{"compound": "otherwise H-passivated (111) surface of Si", "system": "band of the Si-H stretch of SiH bonded to three Si (2 modes per cell) at the reacting site before the step SiH2Cl2(g) → SiHCl2* + H* (at two neighbouring top atoms (bare Si and bare Si)), 1.2 nm² cell", "method": "DFT (PBEsol)", "mean length of the stretching bonds [Å]": 1.508}
{"compound": "SiO2 (amorphous, surface OH: 4.1 nm⁻²)", "system": "band of the antisymmetric Si-O stretch of O bonded to two Si (the lower in wavenumber of 2 such; one mode per cell) at the reacting site after the step O-H* + O-SiH3* → (O)2SiH2* + H2 (earlier: SiH3(NiPr2) binds at O-H and loses NiPr2 as HNiPr2), 1.5 nm² cell", "method": "rev-vdW-DF2", "remark": "one small patch, and a learned potential made the glass; the product may have lower forms", "mean length of the stretching bonds [Å]": 1.650}